First-principles data

1. CsInMoWO8 in P3m1, neutral Cs interstitial, 36-atom cell: PBEsol net spin moment of the cell 0.999 μB, largest spin moment on one atom 0.300 μB
2. Al2SeS, Cd substituting for Al (next to 1 Al and 3 S) in a sheet, 7.14% Cd: r2SCAN+D3(BJ) net spin moment of the cell 1 μB, largest spin moment on one atom 0.097 μB
3. In₃Al₂P₂As₃ in #8, neutral vacant Al site (site 2 of 2), 30-atom simulation cell: LDA (remark: doubtful: the moment doesn't fit the electron count, so bands are partly filled on this k-mesh) net spin moment of the cell 1.58 μB, largest spin moment on one atom 0.409 μB
4. ZnGeCSe in I212121, Li substituting for Zn, 25% Li: PBE (remark: doubtful) net spin moment of the cell 0.004 μB, largest spin moment on one atom 0.001 μB
5. rhombohedral chromic chloride in #148, Mn substitutional on Cr, site fraction 1/8: r2SCAN+rVV10 net spin moment of the cell 1 μB, largest spin moment on one atom 3.720 μB
6. MgBe₄SSe₄ in #44, P substitutional on S, site fraction 1/5: r2SCAN+D3(BJ) net spin moment of the cell 1 μB, largest spin moment on one atom 0.307 μB
7. tetragonal scheelite BiVO4 in I41/a, Cl substituting for O, 6.25% Cl: PBEsol net spin moment of the cell 1 μB
8. dilithium oxide (Li₂O) in #166, N substitutional on O, doped with 25% nitrogen and biaxially strained by +2% in the (111) plane: PBEsol+D3 net spin moment of the cell 1 μB, largest spin moment on one atom 0.266 μB